{"compound": "InGaAl3N5", "space_group": "R3m", "system": "+1% (0001) biaxial strain", "method": "MACE-MPA-0 (machine-learned potential)", "volume per atom [Å^3/atom]": 12}
{"compound": "W2S3Se", "system": "sheet, -2% biaxial strain in its plane", "method": "DFT-HSE06", "computed E_g^dir [eV]": 2.378}